1. MgSc3In in Cmcm, (001) surface, 7.0 Å film: PBEsol work function 3.6 eV
2. AgCuMgY in No. 216, neutral silver vacancy, 32-atom cell, from the pure elements: r2SCAN formation energy 0.7 eV
3. Ca2MoO5 in C2, Na substituting for Ca, 1 in 8: HSE06 calculated widest gap near the Fermi level 2.628 eV, calculated gap between filled and empty levels 2.628 eV, net spin moment of the cell 1 μB, largest spin moment on one atom 0.576 μB
4. OPoTh in No. 129, isolated sheet, 1 layer: r2SCAN+D3(BJ) hole mass (harmonic mean over directions) 0.267 m_e
5. Cu2CdSnSeTe3 in Cm: HSE06 calculated gap between filled and empty levels 0.665 eV
6. Al5As5GaSb in No. 25: r2SCAN mean electron effective mass 0.30 electron masses
7. O6SrV2 in No. 12, yttrium at the strontium position, 1 in 6: DD-PBE0 calculated widest gap near the Fermi level 3.142 eV, net spin moment of the cell 1 μB, largest spin moment on one atom 0.210 μB
8. Bi6Ca8Sr in No. 148, (10-11)-oriented surface, 14.8 Å film: vdW-DF3-opt1 ionization potential 3.6 eV
9. K2Sn3Te5 in C2/m, (100) surface, 13.6 Å film: HSE06 mean distance to the nearest neighbour 2.991 Å, distance between the film's outermost nuclei 12.16 Å, shortest distance between two atoms 2.722 Å
10. BaO6RuSb in No. 149, neutral ruthenium self-interstitial, 27-atom cell, from the pure elements: HSE06 (remark: doubtful: it includes the strain energy of another functional's geometry) formation energy 1.7 eV
11. AgBiCl6Cs2 in No. 87, (100)-oriented surface, 7.5 Å film: HSE06 calculated smallest direct gap 3.694 eV
12. Ti4TaV3N4 in I4mm: PBEsol formation energy -1.3 eV per atom